Relaxed structures from a DFT study of Pd on Ir's site at the 1/2⟨110⟩ edge dislocation in Ir (Fm-3m)

They can include metastable forms and reference structures, such as a clean host or a free molecule. Learned potentials proposed many of the starting structures, and made any amorphous part.

The defect in the dipole's cell (Ir743Pd), relaxed in PBEsol with the first 504 atoms held:
744
Lattice="42.242 0 0 0.0701 26.5451 2.3458 0 0 9.383" pbc="T T T"
Ir 19.674 1.133 0.743
Ir 2.668 1.22 0.73
Ir 16.853 1.278 0.72
Ir 5.489 1.352 0.706
Ir 8.315 1.439 0.677
Ir 11.181 1.449 0.669
Ir 14.026 1.4 0.69
Ir 28.224 7.383 0.734
Ir 30.926 7.353 0.733
Ir 33.63 7.372 0.733
Ir 36.332 7.435 0.734
Ir 25.526 7.457 0.736
Ir 39.026 7.532 0.736
Ir 22.84 7.565 0.741
Ir 41.702 7.654 0.747
Ir 33.708 0.748 0.805
Ir 36.507 0.834 0.788
Ir 39.303 0.955 0.769
Ir 42.103 1.085 0.75
Ir 20.177 7.7 0.76
Ir 2.107 7.796 0.775
Ir 17.555 7.863 0.803
Ir 4.707 7.96 0.83
Ir 7.276 8.044 0.896
Ir 9.841 8.022 0.949
Ir 12.414 8.031 0.931
Ir 14.977 8.009 0.867
Ir 6.8 3.602 1.431
Ir 9.733 3.622 1.377
Ir 12.665 3.618 1.392
Ir 26.747 3.003 1.547
Ir 23.969 3.109 1.533
Ir 37.836 3.08 1.538
Ir 21.181 3.238 1.515
Ir 40.616 3.198 1.523
Ir 1.162 3.329 1.503
Ir 18.383 3.382 1.49
Ir 3.962 3.468 1.474
Ir 15.565 3.534 1.456
Ir 34.949 9.616 1.505
Ir 37.622 9.698 1.511
Ir 40.283 9.813 1.522
Ir 0.686 9.95 1.541
Ir 40.096 16.521 1.542
Ir 29.52 2.937 1.554
Ir 32.292 2.931 1.555
Ir 35.063 2.984 1.55
Ir 18.97 10.005 1.554
Ir 3.313 10.1 1.57
Ir 5.931 10.223 1.606
Ir 13.737 10.248 1.623
Ir 16.351 10.158 1.589
Ir 8.541 10.271 1.633
Ir 11.137 10.272 1.638
Ir 0.492 16.664 1.564
Ir 3.149 16.787 1.577
Ir 5.818 16.881 1.584
Ir 8.494 16.936 1.588
Ir 11.169 16.945 1.59
Ir 13.844 16.908 1.586
Ir 8.284 5.759 2.011
Ir 11.192 5.761 1.983
Ir 14.15 5.728 2.069
Ir 17.116 5.632 2.23
Ir 5.264 5.703 2.182
Ir 30.916 5.138 2.314
Ir 25.435 5.249 2.306
Ir 28.178 5.171 2.312
Ir 33.652 5.159 2.313
Ir 36.393 5.227 2.308
Ir 39.138 5.327 2.3
Ir 22.684 5.359 2.296
Ir 41.892 5.447 2.288
Ir 19.923 5.49 2.277
Ir 2.424 5.579 2.26
Ir 36.253 11.873 2.282
Ir 38.904 11.98 2.296
Ir 41.544 12.115 2.315
Ir 1.937 12.261 2.339
Ir 38.68 18.671 2.3
Ir 41.312 18.822 2.337
Ir 40.864 25.39 2.347
Ir 1.424 25.523 2.329
Ir 4.221 25.648 2.309
Ir 18.241 25.573 2.321
Ir 7.017 25.749 2.291
Ir 15.44 25.696 2.301
Ir 9.823 25.798 2.282
Ir 12.638 25.779 2.285
Ir 17.726 12.317 2.352
Ir 4.569 12.395 2.368
Ir 15.094 12.433 2.383
Ir 7.204 12.476 2.398
Ir 9.835 12.503 2.415
Ir 12.462 12.49 2.409
Ir 1.739 18.95 2.353
Ir 4.428 19.056 2.357
Ir 7.128 19.131 2.358
Ir 15.235 19.091 2.356
Ir 9.832 19.166 2.358
Ir 12.534 19.152 2.358
Ir 38.052 25.254 2.368
Ir 6.901 1.404 3.036
Ir 12.611 1.437 3.022
Ir 9.741 1.451 3.015
Ir 35.109 0.785 3.143
Ir 37.904 0.892 3.124
Ir 40.702 1.019 3.105
Ir 21.08 1.062 3.099
Ir 1.263 1.153 3.086
Ir 18.266 1.205 3.077
Ir 4.078 1.289 3.065
Ir 15.44 1.345 3.052
Ir 26.874 7.415 3.08
Ir 29.575 7.362 3.079
Ir 32.278 7.357 3.079
Ir 34.981 7.399 3.079
Ir 24.181 7.507 3.083
Ir 37.68 7.48 3.08
Ir 21.505 7.63 3.094
Ir 40.367 7.59 3.086
Ir 0.788 7.722 3.104
Ir 18.86 7.777 3.123
Ir 3.413 7.877 3.145
Ir 37.529 14.145 3.074
Ir 40.161 14.284 3.102
Ir 0.554 14.429 3.126
Ir 3.196 14.561 3.144
Ir 16.465 14.604 3.149
Ir 0.226 21.094 3.146
Ir 2.979 21.211 3.135
Ir 5.723 21.307 3.128
Ir 13.938 21.339 3.125
Ir 8.463 21.368 3.123
Ir 11.2 21.38 3.123
Ir 16.264 7.949 3.179
Ir 5.994 8.019 3.209
Ir 13.695 8.034 3.247
Ir 5.849 14.661 3.157
Ir 8.505 14.715 3.168
Ir 11.159 14.723 3.171
Ir 13.813 14.687 3.163
Ir 39.701 20.963 3.17
Ir 8.557 8.041 3.273
Ir 11.129 8.018 3.297
Ir 8.262 3.624 3.741
Ir 11.193 3.619 3.722
Ir 19.783 3.308 3.849
Ir 2.56 3.398 3.836
Ir 5.374 3.54 3.803
Ir 16.979 3.456 3.82
Ir 14.134 3.597 3.773
Ir 33.611 9.59 3.849
Ir 30.906 2.926 3.9
Ir 28.134 2.964 3.897
Ir 33.677 2.951 3.899
Ir 36.449 3.028 3.89
Ir 25.36 3.052 3.886
Ir 39.225 3.137 3.877
Ir 22.576 3.172 3.871
Ir 42.009 3.262 3.859
Ir 36.286 9.652 3.853
Ir 38.954 9.752 3.861
Ir 20.285 9.927 3.886
Ir 41.608 9.879 3.876
Ir 2.001 10.024 3.9
Ir 17.659 10.085 3.916
Ir 4.623 10.17 3.934
Ir 38.783 16.446 3.872
Ir 41.413 16.594 3.9
Ir 1.818 16.728 3.917
Ir 4.482 16.838 3.927
Ir 7.156 16.914 3.933
Ir 9.832 16.946 3.935
Ir 12.507 16.933 3.934
Ir 15.18 16.873 3.929
Ir 40.962 23.214 3.93
Ir 1.507 23.342 3.911
Ir 4.286 23.459 3.897
Ir 7.058 23.548 3.886
Ir 15.374 23.501 3.892
Ir 9.83 23.593 3.882
Ir 12.601 23.575 3.884
Ir 15.043 10.213 3.953
Ir 7.238 10.257 3.968
Ir 9.84 10.274 3.984
Ir 12.435 10.265 3.979
Ir 38.165 23.075 3.957
Ir 9.744 5.763 4.33
Ir 6.777 5.737 4.43
Ir 12.648 5.752 4.35
Ir 15.676 5.691 4.517
Ir 24.061 5.301 4.647
Ir 37.765 5.274 4.65
Ir 21.305 5.423 4.634
Ir 40.514 5.385 4.641
Ir 1.031 5.513 4.623
Ir 3.833 5.646 4.58
Ir 18.526 5.561 4.604
Ir 37.58 11.921 4.634
Ir 5.619 25.703 4.646
Ir 14.04 25.745 4.637
Ir 8.418 25.781 4.63
Ir 11.232 25.798 4.628
Ir 29.547 5.148 4.66
Ir 32.284 5.142 4.66
Ir 26.807 5.205 4.655
Ir 35.022 5.188 4.657
Ir 40.225 12.045 4.651
Ir 0.62 12.187 4.672
Ir 3.253 12.332 4.699
Ir 5.886 12.443 4.729
Ir 16.41 12.382 4.713
Ir 13.778 12.468 4.744
Ir 39.99 18.75 4.668
Ir 0.401 18.888 4.692
Ir 3.081 19.006 4.701
Ir 5.777 19.098 4.703
Ir 13.885 19.127 4.703
Ir 8.48 19.154 4.704
Ir 11.183 19.165 4.704
Ir 36.641 25.188 4.726
Ir 39.46 25.323 4.703
Ir 42.266 25.457 4.684
Ir 2.823 25.587 4.665
Ir 16.84 25.638 4.656
Ir 8.52 12.495 4.755
Ir 11.148 12.501 4.761
Ir 19.675 1.132 5.434
Ir 42.103 1.085 5.442
Ir 2.668 1.22 5.422
Ir 16.853 1.279 5.411
Ir 5.489 1.353 5.398
Ir 8.315 1.439 5.369
Ir 11.181 1.449 5.36
Ir 14.027 1.4 5.381
Ir 28.224 7.383 5.425
Ir 30.926 7.353 5.424
Ir 33.63 7.372 5.425
Ir 36.332 7.435 5.425
Ir 25.526 7.457 5.427
Ir 39.026 7.532 5.428
Ir 22.84 7.565 5.433
Ir 41.702 7.653 5.439
Ir 38.845 14.211 5.434
Ir 33.708 0.748 5.496
Ir 36.507 0.834 5.479
Ir 39.303 0.955 5.46
Ir 20.177 7.7 5.451
Ir 2.107 7.796 5.467
Ir 17.555 7.863 5.494
Ir 4.706 7.96 5.521
Ir 41.478 14.357 5.46
Ir 1.874 14.498 5.481
Ir 4.521 14.617 5.497
Ir 7.177 14.694 5.509
Ir 9.832 14.725 5.517
Ir 12.485 14.711 5.514
Ir 15.139 14.652 5.502
Ir 38.296 20.897 5.538
Ir 41.089 21.03 5.501
Ir 1.604 21.155 5.486
Ir 4.352 21.263 5.477
Ir 7.094 21.343 5.471
Ir 15.309 21.3 5.474
Ir 9.832 21.38 5.468
Ir 12.568 21.366 5.469
Ir 7.276 8.044 5.588
Ir 9.841 8.022 5.641
Ir 12.414 8.031 5.622
Ir 14.977 8.009 5.559
Ir 15.564 3.534 6.148
Ir 6.8 3.602 6.122
Ir 9.733 3.622 6.068
Ir 12.665 3.618 6.084
Ir 29.52 2.937 6.245
Ir 32.292 2.931 6.246
Ir 26.747 3.003 6.238
Ir 35.063 2.984 6.241
Ir 23.969 3.109 6.225
Ir 37.836 3.08 6.229
Ir 21.181 3.238 6.207
Ir 40.616 3.198 6.214
Ir 1.162 3.329 6.194
Ir 18.384 3.381 6.181
Ir 3.962 3.468 6.166
Ir 34.949 9.616 6.197
Ir 37.622 9.698 6.203
Ir 40.283 9.813 6.213
Ir 0.686 9.95 6.232
Ir 18.97 10.005 6.245
Ir 40.096 16.521 6.234
Ir 2.897 23.403 6.249
Ir 16.763 23.449 6.244
Ir 5.673 23.508 6.236
Ir 13.988 23.544 6.232
Ir 8.444 23.577 6.229
Ir 11.215 23.592 6.228
Ir 3.313 10.1 6.262
Ir 5.931 10.223 6.298
Ir 13.737 10.248 6.314
Ir 16.351 10.158 6.28
Ir 8.541 10.271 6.324
Ir 11.137 10.272 6.33
Ir 0.492 16.664 6.256
Ir 3.149 16.787 6.269
Ir 5.818 16.881 6.276
Ir 8.494 16.936 6.28
Ir 11.169 16.945 6.281
Ir 13.844 16.908 6.277
Ir 39.565 23.145 6.288
Ir 0.115 23.28 6.266
Ir 8.284 5.759 6.702
Ir 11.192 5.761 6.675
Ir 14.15 5.728 6.76
Ir 17.116 5.632 6.922
Ir 5.264 5.703 6.873
Ir 30.916 5.138 7.006
Ir 25.435 5.249 6.998
Ir 28.178 5.17 7.004
Ir 33.652 5.159 7.005
Ir 36.393 5.227 7
Ir 39.138 5.327 6.992
Ir 22.684 5.359 6.987
Ir 41.892 5.447 6.98
Ir 19.923 5.49 6.968
Ir 2.424 5.579 6.952
Ir 36.253 11.873 6.973
Ir 38.904 11.98 6.988
Ir 41.544 12.115 7.006
Ir 1.936 12.261 7.031
Ir 17.726 12.317 7.043
Ir 38.68 18.671 6.992
Ir 41.312 18.822 7.029
Ir 1.739 18.95 7.044
Ir 4.428 19.056 7.048
Ir 7.128 19.131 7.049
Ir 15.235 19.091 7.048
Ir 9.832 19.166 7.05
Ir 12.534 19.152 7.049
Ir 40.864 25.39 7.039
Ir 1.424 25.523 7.02
Ir 4.221 25.648 7.001
Ir 18.241 25.573 7.013
Ir 7.017 25.749 6.983
Ir 15.441 25.696 6.992
Ir 9.823 25.798 6.973
Ir 12.638 25.779 6.977
Ir 4.569 12.395 7.059
Ir 15.094 12.433 7.075
Ir 7.204 12.476 7.089
Ir 9.835 12.503 7.106
Ir 12.462 12.49 7.101
Ir 38.052 25.254 7.06
Ir 15.44 1.345 7.743
Ir 6.901 1.405 7.728
Ir 12.611 1.437 7.714
Ir 9.741 1.451 7.706
Ir 35.109 0.785 7.834
Ir 37.904 0.892 7.816
Ir 40.702 1.019 7.797
Ir 21.08 1.062 7.791
Ir 1.264 1.153 7.778
Ir 18.266 1.205 7.769
Ir 4.078 1.289 7.756
Ir 26.874 7.415 7.772
Ir 29.575 7.362 7.77
Ir 32.278 7.357 7.77
Ir 34.981 7.399 7.771
Ir 24.181 7.507 7.775
Ir 37.68 7.48 7.772
Ir 21.505 7.63 7.786
Ir 40.367 7.59 7.777
Ir 0.788 7.722 7.796
Ir 18.86 7.777 7.815
Ir 3.413 7.877 7.837
Ir 37.529 14.145 7.766
Ir 40.161 14.284 7.794
Ir 0.554 14.429 7.817
Ir 3.196 14.561 7.835
Ir 16.465 14.604 7.841
Ir 5.849 14.661 7.849
Ir 0.226 21.094 7.838
Ir 2.979 21.211 7.827
Ir 5.723 21.307 7.819
Ir 13.938 21.339 7.817
Ir 8.463 21.368 7.815
Ir 11.2 21.38 7.814
Ir 16.264 7.949 7.87
Ir 5.994 8.019 7.9
Ir 13.695 8.034 7.938
Ir 8.505 14.715 7.86
Ir 11.159 14.723 7.863
Ir 13.813 14.687 7.855
Ir 39.701 20.963 7.862
Ir 8.558 8.041 7.964
Ir 11.129 8.018 7.988
Ir 8.262 3.625 8.433
Ir 11.194 3.619 8.413
Ir 19.783 3.308 8.541
Ir 2.56 3.398 8.527
Ir 5.374 3.54 8.494
Ir 16.979 3.456 8.511
Ir 14.134 3.597 8.465
Ir 33.611 9.59 8.54
Ir 36.286 9.652 8.545
Ir 30.906 2.926 8.592
Ir 28.134 2.964 8.589
Ir 33.677 2.951 8.591
Ir 36.449 3.028 8.582
Ir 25.359 3.052 8.578
Ir 39.225 3.137 8.568
Ir 22.576 3.172 8.562
Ir 42.009 3.262 8.551
Ir 38.954 9.752 8.553
Ir 20.285 9.927 8.577
Ir 41.608 9.879 8.567
Ir 2.001 10.024 8.591
Ir 17.659 10.085 8.608
Ir 4.623 10.17 8.625
Ir 15.043 10.213 8.644
Ir 38.783 16.446 8.564
Ir 41.413 16.594 8.592
Ir 1.818 16.728 8.609
Ir 4.482 16.838 8.619
Ir 7.156 16.914 8.624
Ir 9.832 16.946 8.627
Ir 12.507 16.933 8.625
Ir 15.18 16.873 8.62
Ir 38.165 23.075 8.649
Ir 40.962 23.214 8.622
Ir 1.507 23.342 8.603
Ir 4.286 23.459 8.588
Ir 7.058 23.548 8.577
Ir 15.374 23.501 8.583
Ir 9.83 23.593 8.574
Ir 12.601 23.575 8.575
Ir 7.238 10.257 8.659
Ir 9.84 10.274 8.675
Ir 12.435 10.265 8.671
Ir 9.744 5.764 9.022
Ir 12.648 5.752 9.041
Ir 6.776 5.737 9.122
Ir 15.676 5.691 9.209
Ir 26.807 5.205 9.347
Ir 35.022 5.188 9.348
Ir 24.061 5.301 9.339
Ir 37.765 5.274 9.342
Ir 21.305 5.423 9.326
Ir 40.515 5.385 9.332
Ir 1.031 5.513 9.315
Ir 3.833 5.646 9.271
Ir 18.526 5.561 9.295
Ir 37.58 11.921 9.326
Ir 40.225 12.045 9.342
Ir 16.84 25.638 9.348
Ir 5.619 25.703 9.337
Ir 14.04 25.745 9.329
Ir 8.418 25.781 9.322
Ir 11.232 25.798 9.319
Ir 29.547 5.148 9.351
Ir 32.284 5.142 9.352
Ir 0.62 12.187 9.363
Ir 3.253 12.332 9.39
Ir 5.886 12.443 9.421
Ir 16.41 12.382 9.404
Ir 8.52 12.495 9.446
Ir 13.777 12.468 9.436
Ir 39.99 18.75 9.36
Ir 0.401 18.888 9.384
Ir 3.081 19.006 9.393
Ir 5.777 19.098 9.395
Ir 13.885 19.127 9.395
Ir 8.48 19.154 9.395
Ir 11.183 19.165 9.395
Ir 36.641 25.188 9.417
Ir 39.46 25.323 9.395
Ir 42.266 25.457 9.375
Ir 2.823 25.587 9.356
Ir 11.148 12.501 9.452
Ir 38.845 14.211 10.126
Ir 41.478 14.357 10.152
Ir 1.874 14.498 10.172
Ir 4.521 14.617 10.188
Ir 7.177 14.694 10.201
Ir 9.832 14.725 10.209
Ir 12.485 14.711 10.206
Ir 15.139 14.652 10.194
Ir 38.296 20.897 10.23
Ir 41.089 21.03 10.192
Ir 1.604 21.155 10.178
Ir 4.352 21.263 10.168
Ir 7.094 21.343 10.162
Ir 15.309 21.3 10.166
Ir 9.832 21.38 10.16
Ir 12.568 21.366 10.161
Ir 2.897 23.403 10.941
Ir 16.763 23.449 10.936
Ir 5.673 23.508 10.928
Ir 13.988 23.544 10.924
Ir 8.444 23.577 10.92
Ir 11.215 23.592 10.92
Ir 39.565 23.145 10.979
Ir 0.115 23.28 10.957
Ir 30.898 0.721 0.81
Ir 28.087 0.765 0.801
Ir 25.285 0.861 0.785
Ir 22.482 0.993 0.765
Ir 29.646 16.26 1.448
Ir 26.925 9.633 1.506
Ir 29.598 9.582 1.502
Ir 32.273 9.576 1.502
Ir 24.257 9.727 1.515
Ir 21.604 9.853 1.529
Ir 32.247 16.247 1.452
Ir 27.044 16.278 1.487
Ir 34.854 16.273 1.473
Ir 24.438 16.411 1.51
Ir 37.471 16.373 1.508
Ir 21.812 16.565 1.547
Ir 19.172 16.71 1.568
Ir 16.514 16.828 1.579
Ir 30.951 18.509 2.13
Ir 28.381 18.481 2.184
Ir 33.525 18.474 2.172
Ir 36.091 18.518 2.237
Ir 28.289 11.821 2.27
Ir 30.942 11.796 2.264
Ir 33.596 11.811 2.27
Ir 25.635 11.894 2.285
Ir 22.989 12.016 2.301
Ir 20.355 12.163 2.323
Ir 25.809 18.537 2.27
Ir 23.231 18.712 2.307
Ir 20.596 18.867 2.341
Ir 21.05 25.433 2.342
Ir 17.926 18.994 2.352
Ir 29.526 25.081 2.418
Ir 32.396 25.07 2.418
Ir 35.23 25.132 2.395
Ir 26.691 25.157 2.393
Ir 23.867 25.288 2.364
Ir 29.633 14.026 3.024
Ir 32.261 14.02 3.023
Ir 27.003 14.072 3.047
Ir 34.894 14.054 3.043
Ir 26.686 0.806 3.14
Ir 23.885 0.924 3.12
Ir 24.37 14.176 3.079
Ir 21.741 14.327 3.11
Ir 19.108 14.479 3.132
Ir 19.436 21.14 3.145
Ir 16.683 21.254 3.133
Ir 29.491 0.734 3.153
Ir 32.306 0.726 3.154
Ir 36.879 20.834 3.231
Ir 25.028 20.866 3.232
Ir 22.204 21.004 3.167
Ir 28.011 20.784 3.387
Ir 30.951 20.76 3.449
Ir 33.871 20.767 3.405
Ir 28.261 9.602 3.85
Ir 30.936 9.574 3.847
Ir 30.952 16.248 3.794
Ir 25.741 16.335 3.844
Ir 28.354 16.263 3.811
Ir 33.55 16.253 3.805
Ir 36.163 16.313 3.835
Ir 25.59 9.675 3.856
Ir 22.929 9.787 3.867
Ir 23.123 16.483 3.877
Ir 20.494 16.64 3.904
Ir 17.844 16.773 3.92
Ir 20.946 23.257 3.927
Ir 18.155 23.39 3.907
Ir 29.487 22.904 4.049
Ir 35.337 22.936 3.995
Ir 26.575 22.964 3.994
Ir 23.744 23.112 3.956
Ir 32.416 22.896 4.053
Ir 29.666 18.496 4.49
Ir 32.243 18.495 4.486
Ir 34.807 18.481 4.549
Ir 29.616 11.802 4.611
Ir 32.269 11.798 4.612
Ir 34.924 11.836 4.621
Ir 26.962 11.858 4.62
Ir 24.311 11.95 4.638
Ir 27.104 18.499 4.552
Ir 24.534 18.621 4.623
Ir 37.381 18.587 4.617
Ir 21.671 12.086 4.658
Ir 19.04 12.241 4.683
Ir 21.919 18.793 4.673
Ir 19.265 18.933 4.694
Ir 16.582 19.047 4.701
Ir 25.279 25.217 4.724
Ir 22.456 25.362 4.698
Ir 19.644 25.504 4.677
Ir 28.106 25.107 4.754
Ir 30.961 25.07 4.768
Ir 33.817 25.09 4.755
Ir 28.319 14.042 5.38
Ir 30.947 14.02 5.365
Ir 33.576 14.031 5.376
Ir 25.686 14.116 5.41
Ir 36.211 14.092 5.404
Ir 23.055 14.25 5.439
Ir 30.9 0.722 5.502
Ir 28.087 0.764 5.494
Ir 25.286 0.861 5.476
Ir 22.484 0.991 5.455
Ir 20.425 14.406 5.467
Ir 17.788 14.546 5.487
Ir 23.61 20.932 5.538
Ir 20.818 21.074 5.5
Ir 18.058 21.2 5.484
Ir 26.519 20.817 5.659
Ir 35.398 20.793 5.66
Ir 29.505 20.77 5.777
Ir 32.396 20.757 5.791
Ir 32.249 16.248 6.144
Ir 29.655 16.254 6.147
Ir 26.925 9.633 6.198
Ir 29.599 9.582 6.193
Ir 32.273 9.576 6.193
Ir 24.256 9.727 6.206
Ir 21.604 9.853 6.221
Ir 27.05 16.298 6.175
Ir 34.855 16.273 6.164
Ir 24.434 16.407 6.208
Ir 37.472 16.373 6.2
Ir 21.812 16.565 6.24
Ir 19.172 16.711 6.259
Ir 16.514 16.828 6.271
Ir 25.156 23.032 6.317
Ir 36.758 23.005 6.319
Ir 22.347 23.184 6.285
Ir 19.55 23.326 6.262
Ir 28.025 22.92 6.372
Ir 30.958 22.904 6.405
Ir 33.89 22.898 6.374
Ir 28.395 18.499 6.836
Ir 30.957 18.507 6.822
Ir 25.825 18.542 6.925
Ir 33.527 18.476 6.861
Ir 36.092 18.518 6.93
Ir 28.289 11.82 6.962
Ir 30.94 11.8 6.957
Ir 33.596 11.811 6.961
Ir 25.635 11.892 6.975
Ir 22.991 12.022 6.994
Ir 20.355 12.163 7.014
Ir 23.239 18.712 6.998
Ir 20.598 18.866 7.031
Ir 17.927 18.994 7.045
Ir 21.049 25.433 7.033
Ir 29.528 25.082 7.109
Ir 32.398 25.072 7.11
Ir 35.229 25.131 7.086
Ir 26.692 25.157 7.083
Ir 23.868 25.287 7.056
Ir 29.632 14.032 7.717
Ir 32.261 14.02 7.714
Ir 27.002 14.07 7.738
Ir 34.893 14.054 7.734
Ir 29.492 0.735 7.845
Ir 32.307 0.727 7.847
Ir 26.686 0.807 7.832
Ir 23.885 0.924 7.812
Ir 24.371 14.176 7.77
Ir 21.74 14.328 7.801
Ir 19.109 14.479 7.823
Ir 19.438 21.139 7.836
Ir 16.684 21.254 7.824
Ir 36.878 20.834 7.924
Ir 25.046 20.854 7.928
Ir 22.207 21.003 7.861
Ir 28.039 20.812 8.07
Ir 30.936 20.756 8.147
Ir 33.876 20.767 8.094
Ir 28.261 9.601 8.541
Ir 30.936 9.573 8.538
Ir 25.589 9.674 8.547
Ir 30.952 16.25 8.487
Ir 25.737 16.312 8.531
Ir 28.352 16.257 8.494
Ir 33.55 16.253 8.496
Ir 36.162 16.314 8.527
Ir 22.928 9.786 8.557
Ir 23.126 16.487 8.569
Ir 20.494 16.641 8.596
Ir 17.845 16.773 8.612
Ir 23.749 23.108 8.645
Ir 20.948 23.256 8.618
Ir 18.156 23.39 8.598
Ir 29.505 22.914 8.746
Ir 32.411 22.893 8.747
Ir 35.338 22.937 8.686
Ir 26.575 22.963 8.684
Pd 27.112 18.535 9.243
Ir 29.674 18.49 9.181
Ir 32.239 18.494 9.178
Ir 34.805 18.481 9.241
Ir 29.615 11.802 9.303
Ir 32.269 11.798 9.303
Ir 34.924 11.836 9.313
Ir 24.31 11.948 9.33
Ir 26.961 11.854 9.314
Ir 21.67 12.087 9.349
Ir 24.53 18.616 9.321
Ir 37.383 18.588 9.309
Ir 19.04 12.241 9.374
Ir 21.926 18.793 9.363
Ir 19.27 18.934 9.386
Ir 16.581 19.047 9.392
Ir 28.105 25.11 9.443
Ir 33.816 25.089 9.446
Ir 25.279 25.219 9.414
Ir 22.457 25.361 9.39
Ir 19.645 25.504 9.369
Ir 30.962 25.073 9.461
Ir 28.319 14.041 10.071
Ir 30.947 14.018 10.057
Ir 33.576 14.032 10.068
Ir 25.685 14.115 10.101
Ir 36.211 14.092 10.095
Ir 23.055 14.25 10.132
Ir 20.426 14.405 10.159
Ir 17.788 14.546 10.179
Ir 23.62 20.933 10.229
Ir 20.818 21.073 10.192
Ir 18.058 21.2 10.175
Ir 26.483 20.841 10.348
Ir 35.392 20.793 10.353
Ir 29.474 20.754 10.472
Ir 32.403 20.758 10.479
Ir 25.159 23.037 11.013
Ir 36.757 23.004 11.01
Ir 22.346 23.184 10.976
Ir 19.55 23.325 10.953
Ir 28.022 22.922 11.059
Ir 30.947 22.896 11.099
Ir 33.891 22.9 11.064
